According to DFT-PBEsol, amorphous Ni36Al54C10 (a-Ni36Al54C10) (quenched from the melt) (remark: some light atoms bonded to each other; not fully relaxed; a learned potential made the glass) has a closest C···C contact of 1.34 Å, a minimum C–Ni nearest-neighbour separation of 1.82 Å, a minimum C–Al nearest-neighbour separation of 1.96 Å, a closest Ni···Ni contact of 2.36 Å, a minimum Ni–Al nearest-neighbour separation of 2.20 Å and a closest Al···Al contact of 2.51 Å.
According to DFT-PBEsol, randomly placed interstitial C atoms in CoAl (space group Pm-3m) (11.8 per 100 lattice sites, begun with parallel moments) (remark: a cell changed shape, which a film might not allow; not fully relaxed) has a d_min(C–C) of 2.77 Å, a d_min(C–Al) of 1.96 Å, a d_min(C–Co) of 1.68 Å, a d_min(Al–Al) of 2.61 Å, a d_min(Al–Co) of 2.24 Å and a d_min(Co–Co) of 2.46 Å.